Calculated properties

Task: estimate the PBEsol result for O atoms randomly occupying interstitial sites in CoAl (Pm3̄m) (11.8 per 100 lattice sites, begun with parallel moments) (remark: the interstitials may not be on their most stable site; not fully relaxed).
Answer: minimum O–O nearest-neighbor distance 2.33 angstrom, shortest O–Al distance 1.76 angstrom, shortest O–Co distance 1.84 angstrom, minimum Al–Al nearest-neighbor distance 2.62 angstrom, shortest Al–Co distance 2.21 angstrom and minimum Co–Co nearest-neighbor distance 2.30 angstrom